Computed values

Within r2SCAN ΔSCF on r2SCAN+rVV10 geometries, an N atom (in C4H11GaN2; bonded to 2 C and Ga; accepting an H bond from O; one of 2 alike) of the adsorbed product of the step O-Ga(NMe2)2* + H → O-Ga(NMe2)(NMeCH2)* + H2 (earlier: Ga(NMe2)3 monomer binds at O-H and loses NMe2 as HNMe2) on α-cristobalite SiO2(101) with 4.9 single silanols per nm² (coverage 0.61 per nm²) (remark: its lab check passed, but had no case like this; the product may have lower forms) is found to have a binding energy Eb of the nitrogen 1s level with respect to the vacuum level of the surface without adsorbates (calibrated to one measured line) of 404.26 eV.
Within PBEsol ΔSCF on r2SCAN+rVV10 geometries, an N atom (bonded to 2 C and Si, and to Si of the surface) of intact adsorbed SiMe3(NMe2) on clean p(2×2)-reconstructed Si0.5Ge0.5(100) surface with asymmetric dimers (coverage 0.82 per nm²) (remark: its lab check passed, but had no case like this; one random arrangement of the alloy) is found to have a binding energy Eb of the nitrogen 1s level with respect to the vacuum level of the surface without adsorbates (calibrated to one measured line) of 405.31 eV.
An N atom (in C9H17N2Zr; bonded to 2 C and Zr, and to Zn of the surface; one of 2 alike) of the adsorbed product of the step ZrCp(NMe2)3 → Zr(C5H5)(NMe2)2* + NMe2* on pristine (10-10)-oriented slab of wurtzite-phase ZnO (coverage 0.75 per nm²) was studied in HSE06 ΔSCF on r2SCAN+rVV10 geometries (remark: its lab check passed, but had no case like this; the product may have lower forms), where its binding energy Eb of the nitrogen 1s level with respect to the vacuum level of the surface without adsorbates (calibrated to one measured line) equals 403.68 eV.
An N atom (bonded to C and Mo, and to 2 Ru of the surface) of intact adsorbed Mo(NtBu)2(NMe2)2 on bare Ru(0001) (coverage 0.63 per nm²) was studied in RPBE ΔSCF on r2SCAN+rVV10 geometries (remark: its lab check passed, but had no case like this; partly dissociated, with a bond stretched by over 18%), where its EB(N 1s) (EF = 0, calibrated to one experimental line) equals 397.16 eV.
Within PBEsol ΔSCF on r2SCAN+rVV10 geometries, an N atom (in C12H29N3Ta; bonded to C and Ta, and to Zr of the surface) of the adsorbed product of the step O-H* + Ta(NtBu)(NEt2)3 → O-Ta(NtBu)(NEt2)2* + HNEt2 on hydroxylated m-ZrO2(-111) slab with 4.5 bridge-bonded OH per nm² of surface (coverage 0.75 per nm²) (remark: its lab check passed, but had no case like this; the product may have lower forms) is found to have a binding energy Eb of the nitrogen 1s level with respect to the vacuum level of the surface without adsorbates (calibrated to one measured line) of 401.16 eV.
A surface N atom (bonded to H and Si, and to Ta of the adsorbate; accepting an H bond from N, donating an H bond to N; 0.1 Å above the adsorbate-free surface's top heavy atom) beside the adsorbed product of the step N-H* + Ta(NtBu)(NEt2)3 → N-Ta(NtBu)(NEt2)2* + HNEt2 on β-Si3N4(0001) termination carrying 6.0 NH2 + 6.0 NH per nm² (coverage 0.67 per nm²) was studied in r2SCAN ΔSCF on r2SCAN+rVV10 geometries (remark: its lab check passed, but had no case like this; the product may have lower forms), where its binding energy Eb of the nitrogen 1s level with respect to the vacuum level of the surface without adsorbates (calibrated to one measured line) equals 400.81 eV, its binding energy offset of the nitrogen 1s photoemission peak from the substrate's own peak equals 0.39 eV, its initial-state contribution to the N 1s core-level shift relative to the substrate peak equals 0.49 eV and its final-state relaxation term in BE(N 1s) − BE(substrate N 1s) equals -0.10 eV.
An N atom (in C2H6N; bonded to 2 C, and to 2 Ni of the surface) of the adsorbed product of the step Ti(NMe2)4 → Ti(NMe2)3* + NMe2* on bare Ni(111) (coverage 1.20 per nm²) was studied in RPBE ΔSCF on r2SCAN+rVV10 geometries (remark: its lab check passed, but had no case like this; the product may have lower forms), where its EB(N 1s) (EF = 0, calibrated to one experimental line) equals 398.16 eV.
An N atom (bonded to H and 2 C, and to Hf of the surface) of intact adsorbed HNMe2 on bare m-HfO2(-111) surface (coverage 0.76 per nm²) was studied in HSE06 ΔSCF on r2SCAN+rVV10 geometries (remark: its lab check passed, but had no case like this), where its binding energy Eb of the nitrogen 1s level with respect to the vacuum level of the surface without adsorbates (calibrated to one measured line) equals 405.33 eV.